According to WC, HfZnO3 [R-3, no. 148] (remark: doubtful) has a hole mass (harmonic mean over directions) of 1.591 m_e.